DFT results

1. Mg12Zn7Al2 (001) surface (Cmmm): the study of adsorption in HSE06+D4 (starting from r2SCAN's structures) OH adsorption energy (HSE06+D4) -1.39 eV
2. RbZrTi4NbSi10As2 (Imm2), anion: As: r²SCAN hydrolysis reaction energy ΔE for AsH3 generation -1.33 eV per H₂O
3. Na2Si6O13 (P21): r²SCAN flatness of the Wulff construction 4.14, percentage of total facet area from the dominant form in the equilibrium morphology 70 %, mean specific surface energy of the Wulff polyhedron 0.70 J m-2
4. ScVRu2 (P4/mmm): r²SCAN bulk modulus K 209 GPa